At the vdW-DF-cx level, the Pb2SSe(110) surface (P4mm, #99) (18.4 Å thick) (remark: doubtful: it includes the strain energy of another functional's geometry) shows a surface energy of 0.39 J/m². At the r²SCAN level, the WRuO4(100) surface (Cmmm, #65) (13.6 Å thick) shows a surface energy of 1.54 J/m². According to GGA-PBEsol, the (100) surface of AlGaN2 (P-4m2) (14.1 Å film) has a surface energy of 2.17 J/m². At the PET-OMAD-S (machine-learned potential) level, the In2Al3P2As3(11-20) surface (R3m, #160) (8.1 Å thick) shows a surface energy of 0.69 J/m². According to PET-OMat-S (machine-learned potential), the Zn5S4Te(100) surface (I-4m2, #119) (7.7 Å thick) has a surface energy of 0.31 J/m². At the LDA level, the niobium arsenide(110) surface (I41md, #109) (3.6 Å thick) (remark: doubtful: it includes the strain energy of another functional's geometry) shows a surface energy of 2.12 J/m². As measured, Co (phase not stated) has a mean surface energy of 1.95 J/m² (at melting point). According to r²SCAN, the dhcp cobalt(10-10) surface (4.3 Å thick) (remark: doubtful: it includes the strain energy of another functional's geometry) has a surface energy of 2.35 J/m². According to GGA-PBEsol, the NiAg(110) surface (Pm-3m, #221) (4.2 Å thick) has a surface energy of 1.41 J/m². At the GGA-PBEsol level, the LiBGeO4(100) surface (I-4, #82) (9.0 Å thick) shows a surface energy of 1.51 J/m². At the GGA-PBEsol level, the FeCoPt2(110) surface (Pmmm, #47) (6.5 Å thick) shows a surface energy of 2.05 J/m². According to WC, the LaRhGe3(100) surface (I4mm, #107) (6.6 Å thick) has a surface energy of 1.14 J/m². At the GGA-PBE level, the vacancy-ordered double perovskite cesium tin(IV) chloride(111) surface (12.4 Å thick) shows a surface energy of 0.06 J/m². At the optB88-vdW level, the MnP-type platinum monogermanide(001) surface (6.1 Å thick) (remark: doubtful: it includes the strain energy of another functional's geometry) shows a surface energy of 1.15 J/m². According to SevenNet-0 (machine-learned potential), the pyrite-type palladium diantimonide(001) surface (9.8 Å thick) has a surface energy of 0.27 J/m². At the GGA-PBE level, the hexagonal vanadium diboride(11-20) surface (6.0 Å thick) shows a surface energy of 3.17 J/m². At the GGA-PBEsol level, the wurtzite aluminum nitride(10-10) surface (8.1 Å thick) (remark: doubtful: it includes the strain energy of another functional's geometry) shows a surface energy of 2.25 J/m². At the Tersoff (force field) level, the CSi3(11-20) surface (R3m, #160) (9.9 Å thick) shows a surface energy of 0.85 J/m². According to GGA-PBEsol, the tungsten diphosphide(100) surface (C2/m, #12) (14.8 Å thick) has a surface energy of 1.80 J/m². At the MACE-MPA-0 (machine-learned potential) level, the NbWCr2N2(110) surface (P4mm, #99) (6.4 Å thick) shows a surface energy of 1.77 J/m². At the GGA-PBE level, the HgZnSSe(11-20) surface (R3m, #160) (8.3 Å thick) shows a surface energy of 0.22 J/m². At the GGA-PBEsol level, the (100) surface of InGaP2 (Pmn21) (8.0 Å film) shows a surface energy of 0.74 J/m². According to MACE-MPA-0 (machine-learned potential), the InGaAsSb(11-20) surface (P3m1, #156) (6.4 Å thick) has a surface energy of 0.30 J/m². Experimentally, Ti (P63/mmc) has a mean surface energy of 1.7 J/m². At the GGA-PBE level, the hcp titanium(0001) surface (6.9 Å thick) (remark: doubtful: it includes the strain energy of another functional's geometry) shows a surface energy of 2.03 J/m². According to PET-OMat-S (machine-learned potential), the L12 PtNi3(111) surface (Pm-3m, #221) (4.2 Å thick) has a surface energy of 1.81 J/m². At the MACE-MPA-0 (machine-learned potential) level, the Y2Sc3N5(110) surface (I4/mmm, #139) (9.3 Å thick) shows a surface energy of 1.08 J/m². According to r²SCAN, the Co5Ge2Si3(101) surface (P4/mmm, #123) (10.8 Å thick) (remark: doubtful: it includes the strain energy of another functional's geometry) has a surface energy of 1.46 J/m². At the LDA level, the MgCd2O3(10-10) surface (P-3m1, #164) (8.4 Å thick) (remark: doubtful: it includes the strain energy of another functional's geometry) shows a surface energy of 1.98 J/m². According to GGA-PBEsol, the (101) surface of NaMgAs (P4/nmm) (11.2 Å film) has a surface energy of 0.81 J/m². Experiment gives Cu0.2Au0.8 (alloy) a mean surface energy of 1.14 J/m² (1123 K). According to GGA-PBEsol, the (001) surface of Au4Cu (C2/m) (11.7 Å film) (remark: doubtful: it includes the strain energy of another functional's geometry) has a surface energy of 1.12 J/m². At the WC level, the TaW2Mo(001) surface (C2/c, #15) (9.0 Å thick) (remark: doubtful: it includes the strain energy of another functional's geometry) shows a surface energy of 3.34 J/m². At the r²SCAN level, the rock-salt lead selenide(001) surface (Fm-3m, #225) (9.3 Å thick) shows a surface energy of 0.28 J/m². According to GGA-PBEsol, the C54-titanium disilicide(001) surface (6.4 Å thick) has a surface energy of 2.14 J/m².